Formula & Symmetry & System & Theory & Remark & Highest Γ-point phonon frequency [1/cm] \\
\hline
Ge1 O4 Si1 & I-4, #82 & same cell size and shape as SnSiO$_{4}$ & DFT-PBEsol & without LO-TO splitting & 1026 \\